DFT results

ωB97M-V//PBE0-D3(BJ) predicts that the gas-phase reaction WF5Cl → WF4Cl + F has a bond dissociation enthalpy at 298 K of 437.1 kJ/mol, a Gibbs energy of reaction at 298 K and 1 bar of 391 kJ/mol, a Gibbs energy of reaction at 500 K and 1 bar of 359 kJ/mol and a Gibbs energy of reaction at 700 K and 1 bar of 327 kJ/mol.
PBEsol (partly with r²SCAN force constants) + T-matrix and Boltzmann transport predicts that In on B's site in cubic BAs [F-43m] (neutral, 1e20 defects/cm³) (remark: the same calculation in r2SCAN missed its lab check; from a small supercell, whose images affect the defect strongly) has a mean phonon-defect scattering rate from the force-constant change alone (1.5 THz) of 0.24 ns⁻¹, a mean phonon-defect scattering rate from the force-constant change alone (2 THz) of 0.87 ns⁻¹, a mean phonon-defect scattering rate from the force-constant change alone (3 THz) of 9.8 ns⁻¹, a mean phonon-defect scattering rate from the force-constant change alone (4 THz) of 120 ns⁻¹, a mean phonon-defect scattering rate from the force-constant change alone (6 THz) of 53 ns⁻¹ and a mean phonon-defect scattering rate from the force-constant change alone (8 THz) of 34 ns⁻¹.
RPBE//rev-vdW-DF2 gives dissociation of adsorbed cyclo[C(CHC)CCHCHCH] into cyclo[C(CHC)CCCHCH]* and H* on Ir(111) an activation barrier from the adsorbed reactant of 0.84 eV.
r²SCAN+rVV10 predicts that perovskite BaZrO3 ((001) film at -1% biaxial strain, space group I4/mcm) (remark: not checked against measurements) has a strain energy relative to the stress-free cell of 13.9 meV per formula unit and a mean in-plane stress (positive if tensile) of -3.1 GPa.
LDA on r²SCAN+rVV10 geometries gives a free-standing (111) slab of nonpolar orthorhombic (Pbcn) HfO<sub>2</sub> with 5 cation layers (hkl in the 4.9 × 5.7 × 5.2 Å cell setting, 4 H<sub>2</sub>O/48 Å² adsorbed on each face) (remark: not checked against measurements; some molecules are loosely bound and turn easily; sensitive to the arrangement of H) a magnitude of the difference between its faces' vacuum levels of 0.45 eV.
r²SCAN+rVV10 predicts that a proton bound to O at the 180° domain wall on (110) in polar orthorhombic (Pca21) HfO2 (with the tetragonal pattern reversed and the polar layers in register, charge +1, defect at (0.25, 0.75, 0.25) of the non-polar parent's cell, 3-fold O site, one defect per 73 Å² of wall) has a shortest bond of H (at its best place at the wall) of 0.98 Å, a Bader charge of H (at its best place at the wall) of 0.59 e, a shortest bond of H (in its preferred domain) of 0.97 Å and a Bader charge of H (in its preferred domain) of 0.57 e.
r2SCAN predicts that an In atom (neighbours O at 2.10, 2.12, 2.15, 2.23 and 2.36 Å; nearest metal Ga at 3.05 Å; 2.17 Å from the defect) with the most spin in its sphere at an O vacancy (charge +1; the missing O was bonded to 3 In and 1 Ga; nearest metals In at 2.1 Å, In at 2.2 Å, In at 2.3 Å, Ga at 2.3 Å and Ga at 3.3 Å) in InGaZnO<sub>4</sub> with an amorphous structure (remark: not checked against measurements; a learned potential made the glass; it may ionize in a larger cell; this method's Ga and In couplings were 30 to 70% too small in two measured radicals; the isotropic part lacks core polarization; this form is never the stable one in HSE06) has an isotropic ¹¹⁵In hyperfine coupling of 1810 MHz, a principal ¹¹⁵In hyperfine value (smallest in size) of 1764 MHz, a principal ¹¹⁵In hyperfine value (middle in size) of 1766 MHz and a principal ¹¹⁵In hyperfine value (largest in size) of 1900 MHz.
RPBE//rev-vdW-DF2 predicts that splitting of chemisorbed or physisorbed P(CH<sub>3</sub>)<sub>2</sub> into PCH<sub>3</sub>* + CH<sub>3</sub>* on aluminum-terminated θ-CuAl<sub>2</sub>(001) (remark: not checked against measurements) has a reaction energy (each species adsorbed separately) of -0.48 eV.